Computed values

Compound & Case & Method & Remark & Isotropic ¹¹B hyperfine coupling a [MHz] & Axial ¹¹B hyperfine coupling b (A∥ = a + 2b) [MHz] \\
\hline
c-BN & V(B)–Si(B) complex, charge 0, spin 1, about Cs symmetry, nucleus: B with 4 N at 1.50 to 1.58 Å, 3.09 Å from the atom with the most spin, mean of 2 alike & r2SCAN on HSE06 geometries & in a test radical the isotropic part was over 25% off the all-electron value & -8.44 & 0.94 \\